First-principles data

Formula	Case	Theory	Remark	Impurity segregation energy with respect to the substitutional position in bulk Si (negative = attractive) [eV]
As substituting for Si at the Σ5 (001) twist grain boundary in diamond-cubic Si	substituting for Si 1.2 Å from the boundary plane, charge 0, one solute atom per 1.48 nm²	r2SCAN	not checked against measurements; a carrier is delocalized, so it depends on the cell's size	-0.28